First-principles data

Compound, Case, Functional, Remark, Mean number of Si neighbours of Si, Mean number of Ti neighbours of Si, Mean number of Si neighbours of Ti, Mean number of Ti neighbours of Ti
amorphous phase of TiSi, "no spin polarization, coordination shell cut off at Σr_cov + 0.45 Å", r²SCAN, a learned potential made the glass, 1.93, 7.00, 7.00, 7.30